Computed values

## RbAuC2 [P4/mmm, no. 123]
optB88-vdW results
theoretical minimum direct energy gap: 2.233 eV

## Hf2NiAsP [P6_3/mmc, no. 194]
r2SCAN meta-GGA results
cell length a: 3.766 Å
c-axis lattice parameter: 13.22 Å
crystallographic density Dx: 10.66 g/cm3
average nearest-neighbor distance ⟨dNN⟩: 2.471 Å
minimum atomic pair distance r_min: 2.175 Å

## LiCd2GaSe4 [I-4, no. 82], Na(Li), 1 of 4 replaced
optB88-vdW results
remark: doubtful: it includes the strain energy of another functional's geometry
ΔE_sub: 0.66 eV

## Ta3NbMoS10 [Cm]
r2SCAN+SOC results
remark: doubtful: the average over energy may be far from the value at the Fermi level itself, and can even change the other way
density of states within about 0.4 eV of the Fermi energy: 0.502 states/eV per atom

## Pb3SnS4 [Pmn2_1, no. 31], neutral V(Pb) (site 1 of 2), relative to the pure elements, supercell of 32 atoms
vdW-DF-cx results
remark: doubtful: it includes the strain energy of another functional's geometry
E_f: 1.85 eV

## Sr2ZrTaO6 [P-1, no. 2], vanadium substituting for Ta, 1 of 4 replaced
HSE06 hybrid DFT results
density of states within about 0.4 eV of the Fermi energy: 0.110 states/eV per atom
spin polarization ratio near the Fermi energy: -14.10 %
total spin magnetic moment of the cell: 2.728 μB
max. atomic spin moment ms: 2.178 μB

## W4MoS7Se3 [Cm]
r2SCAN+D3(BJ) results
cell length a: 27.29 Å
b: 3.209 Å
c-axis lattice parameter: 6.596 Å
crystallographic density Dx: 7.596 g/cm3
average nearest-neighbor distance ⟨dNN⟩: 2.425 Å
conventional-cell β: 101.9 deg

## MgAgCu2 [I-4m2, no. 119], (100) slab, 7.7 Å thick film
GGA-PBEsol results
remark: doubtful
density of states within about 0.2 eV of the Fermi energy: 0.323 states/eV per atom

## Sn3Ge4 [Cm], neutral Sn vacancy (site 1 of 6), 42-atom cell, Ge-rich
MACE-MPA-0 (machine-learned potential) results
remark: doubtful: a label or description may not fit the structure that was computed
E_f: 0.24 eV

## InSb3SeSTe4 [Pm]
r2SCAN+D3(BJ) results
atomic volume: 30.2 A^3/atom

## TiSb3P [Pm, no. 6]
GGA-PBEsol results
mean interatomic distance between phosphorus and its 2 nearest neighbouring atoms: 2.424 Å
mean interatomic distance between antimony and its 2 nearest neighbouring atoms: 2.845 Å

## Ni2Cu3Al2In3 [Cm, no. 8]
HISS results
remark: doubtful: it includes the strain energy of another functional's geometry
Ni2Cu3Al5–Ni2Cu3In5 mixing energy (Cm endmembers as reference): 23.81 meV per atom

## Hf2CoAu [P2_1/m, no. 11], (010) slab, 4.2 Å thick film
GGA-PBEsol results
surface energy per unit area: 1.96 J m-2

## SrMg2As2 [P-3m1, no. 164], (10-11) slab, 13.5 Å thick film
PET-OMAD-S (machine-learned potential) results
surface energy per unit area: 0.51 J m-2

## ScTi2PtN [I4/mcm, no. 140], neutral V(Ti), simulation box of 30 atoms
HSE06 hybrid DFT results
density of states within about 0.4 eV of the Fermi energy: 0.426 states/eV per atom

## Mo4WAl [C2/m, no. 12]
SevenNet-0 (machine-learned potential) results
Hill-averaged shear modulus GH: 24.40 GPa
polycrystalline Young's modulus (Hill): 70.60 GPa
highest phonon frequency at q = 0 for the cell used in the calculation: 265.6 cm^-1
Mo5Al–W5Al mixing energy (C2/m endmembers as reference): -12.46 meV per atom
Poisson's ratio (Voigt–Reuss–Hill average): 0.447
aggregate compressional wave velocity VP: 4.938 km s⁻¹

## Ti3Nb2C2N3 [I4/mmm, no. 139], (110) slab, 8.6 Å thick film
r2SCAN meta-GGA results
electron work function: 3.06 eV

## Mg2AgGaS4 [Fmm2, no. 42]
r2SCAN meta-GGA results
strong optical absorption onset E_onset at 10 μm⁻¹: 3.656 eV
reflectivity R(λ = 589 nm): 16.51 %
index of refraction n for 589 nm light: 2.369
Im(ñ) at 589 nm: 0.000
index of refraction n for 193 nm light: 2.724
Im(ñ) at 193 nm: 1.219

## Sn2Sb2Te5 [P-3m1, no. 164], neutral V(Te) (next to 3 Sb), simulation box of 36 atoms
r2SCAN+rVV10 results
avg. 1NN radial relaxation around the defect (+ outward, − inward): -0.135 Å
largest displacement magnitude among host-lattice atoms: 0.135 Å

## Al3B2As5 [I-4m2, no. 119]
HISS results
theoretical band gap Eg: 1.60 eV

## Ti6RhCu [Fmmm, no. 69]
vdW-DF3-opt1 results
density of states within about 0.4 eV of the Fermi energy: 1.056 states/eV per atom

## RbVOBr4 [C2, no. 5], neutral O(i), simulation box of 28 atoms
DFT-LDA results
remark: doubtful
theoretical largest spacing between adjacent energy levels near the Fermi level: 0.609 eV

## TiGeO4 [I4_1/a, no. 88]
GGA-PBEsol results
K0: 215 GPa

## A15 Nb3Al, Pd(Al), 1 of 16 replaced
r2SCAN meta-GGA results
density of states within about 0.4 eV of the Fermi energy: 1.144 states/eV per atom

## BaMnWO6 [P312, no. 149], (11-20) slab, 10.2 Å thick film
HSE06 hybrid DFT results
average nearest-neighbor distance ⟨dNN⟩: 1.912 Å
slab thickness between the outermost nuclei: 9.793 Å
minimum atomic pair distance r_min: 1.673 Å

## K2Na3AuO4 [C2/m, no. 12], Ca(K), 1 of 6 replaced
HSE06 hybrid DFT results
remark: doubtful: the k-mesh, or the interpolation on it, may be too coarse
theoretical highest occupied to lowest unoccupied eigenvalue gap: 0.061 eV

## AuPO4 [C2/c, no. 15]
r2SCAN meta-GGA results
Hill-averaged shear modulus GH: 18.63 GPa
polycrystalline Young's modulus (Hill): 47.06 GPa
Poisson's ratio (Voigt–Reuss–Hill average): 0.263
aggregate compressional wave velocity VP: 3.181 km s⁻¹
transverse wave speed cT in a polycrystalline solid: 1.803 km s⁻¹
Debye characteristic temperature from elastic data: 247.1 K

## Mg2Au2Ag [P4/mbm, no. 127], (101) slab, 11.9 Å thick film
SevenNet-0 (machine-learned potential) results
surface energy per unit area: 0.73 J m-2

## Ta3W2Mo, film, in (100) orientation,, film thickness ~8 Å, plane indexed on the ordered lattice, Nb replacing the outermost W atoms
GGA-PBEsol results
density of states within about 0.2 eV of the Fermi energy: 0.972 states/eV per atom

## TlFeBr3 [Pnma, no. 62]
PBEsol+DMFT results
largest paramagnetic-state d-shell local moment at long times: 3.852 μB
maximum short-time (τ = 0) d-shell moment: 3.872 μB

## CoMnS3 [P2_1/m, no. 11]
PBEsol+SOC results
net spin moment: 0.46 Bohr magnetons per atom

## MoP [P3m1, no. 156], Au(Mo), 1 of 18 replaced
AM05 results
remark: doubtful: it includes the strain energy of another functional's geometry
ΔE_sub: 3.72 eV